Formula; Symmetry; Case; Functional; Remark; Result
Nb₂O₅ (amorphous); -; reaction Nb-O + HBr → Nb-Br + H-O of one molecule with one Nb-O bond, at a representative 2.01 Å Nb–O bond, attacked Nb coordinated by 5 O, leaving O by 2 Nb, Nb–O–Nb angle 141°, before adsorption of the molecule; r2SCAN+rVV10; a learned potential made the glass; "Bader charge on the attacked Nb atom 2.82 e; leaving O Bader charge -1.14 e"
ZrSiO4; I41/amd; interstitial Pd, in the lowest form on its migration path; r²SCAN; "a rival form or path lies close; not checked against measurements"; "lowest principal value of the force dipole tensor at defect charge q = 0 (positive when it dilates the crystal) 12.0 eV; middle principal value of the elastic dipole tensor Pij at q = 0 (positive = expands the crystal) 15.1 eV; maximum eigenvalue of the elastic dipole tensor Pij for q = 0 (positive = expansive) 17.7 eV"
hydroxyl-covered α-phase Al₂O₃(11̄02), terminal OH 4.1 nm⁻², bridging OH 4.1 nm⁻²; -; etch step HCl(g) → Cl (on 1 Al) + H (on 1 OH) (HCl splitting its H-Cl bond, starting over Al and O), periodic slab with a lateral area of 1.22 nm²; rev-vdW-DF2//r2SCAN+rVV10; not checked against measurements; "reaction energy ΔEr (product relative to isolated reactants) -1.47 eV; energy change for the same dissociation from isolated reactants to the lowest-energy product found, in any bonding arrangement -1.66 eV"
N vacancy close to the Si₃N₄/Al₀.₂₅Ga₀.₇₅N interface for the two polar orientations of Al₀.₂₅Ga₀.₇₅N; -; 5.0 Å inside a-Si₃N₄, from interface 1, the metal face (0001) of Al₀.₂₅Ga₀.₇₅N against Si₃N₄, at a 3-fold Si-coordinated site; HISS; "one site in one model; includes a wider rearrangement of the stack; the same calculation in HSE06 missed its lab check"; "ε(+1/0) − E_VBM, Al₀.₂₅Ga₀.₇₅N 3.03 eV; ε(0/-1) − E_VBM, Al₀.₂₅Ga₀.₇₅N 3.72 eV"
β-Si₃N₄; P6₃/m; Ti substituting for Si next to a Si-on-N antisite defect, charge 0, spin 1/2, on the N site with 3 Si at a mean 1.73 Å, about Cs symmetry, nucleus: Ti with 4 N at 2.15 to 2.52 Å and 1 Si at 2.32 Å, part of the defect and with the most spin; HSE06; -; "∫(ρ↑ − ρ↓) dV over the atom's Voronoi cell 0.871 electrons; atomic s spin population ρs (PAW sphere) 0.005 electrons; spin-up minus spin-down p occupation in the atom's PAW sphere 0.006 electrons; d-orbital spin population in the atom's PAW sphere 0.776 electrons"
RuAl; Pm3̄m; Cr diffusion by exchange with a vacancy, Ru-site species + V_Ru pair, chemical-potential range cut off by elemental precipitation or spontaneous vacancies, stability against other compounds not imposed; RPBE on r2SCAN geometries; "the same calculation in r2SCAN missed its lab check; an upper bound; diffusion in real samples may be far faster"; "Ea for diffusion, equilibrium cv, Ru-rich 3.62 eV; Ea for diffusion, equilibrium cv, Al-rich 2.35 eV"
the reactant complex of the gas-phase reaction Hf(CH3O)(MeCp)2(CH3) + B(OH)(OSiH3)2 → Hf(OB(OSiH3)2)(CH3O)(MeCp)2 + CH4; -; "singlet; second reactant: a molecular model of boron's hydroxyl; surface modeled: silica"; ωB97X-D3(BJ); -; "H-C internuclear distance for the bond formed in going from reactants to products 2.69 Å; Mayer bond order (MBO) of the H–C bond created during the reaction 0.00"
diamond cubic Si; Fd-3m; Au on Si's site next to Sn on Si's site, charge +1, spin 1, about C3v symmetry, nucleus: Si with 4 Si at 2.36 to 2.37 Å, 5.73 Å from the atom with the most spin, mean of 3 alike; DD-PBE0 on HSE06 geometries; "the ground state is unsure; the isotropic part lacks core polarization"; "²⁹Si isotropic hf coupling (Axx + Ayy + Azz)/3 -5.18 MHz; anisotropic ²⁹Si hyperfine constant b (A∥ = a + 2b) -1.62 MHz"